Formula & Space group & Functional & Cohesive energy from auxiliary-field quantum Monte Carlo [eV atom⁻¹] & Fraction of the cohesive energy due to electron correlation [%] \\
\hline
BeCdGe2P4 & I-4 & AFQMC on cohesion (with the RPA's size correction) & 3.566 & 49 \\
Ba2OTe & P4/nmm & AFQMC on cohesion (with the RPA's size correction) & 4.44 & 36 \\
BiAlTeO6 & P312 & AFQMC on cohesion (with the RPA's size correction) & 4.608 & 51 \\
BaSi6N8 & Imm2 & AFQMC on cohesion (with the RPA's size correction) & 5.936 & 37 \\